First-principles data

1. PtPdCr6N2 (Fm-3m), +6.75% shear strain between [001] and [110]: DFT-PBEsol (remark: doubtful) spin polarization P close to the Fermi level 5.33 %, shear stress τ 9.056 GPa